First-principles data

Q: What does TASK give for a near-interface V_O plus H for Al2O3 on As-terminated In0.5Ga0.5As(001) (depth 1.8 Å into a-Al2O3 above interface 1, the upper In0.5Ga0.5As(001) face with As termination) (remark: one site in one model; the same calculation in HSE06 missed its lab check)?
A: The (+1/-1) charge transition level above the VBM of In0.5Ga0.5As is 0.50 eV.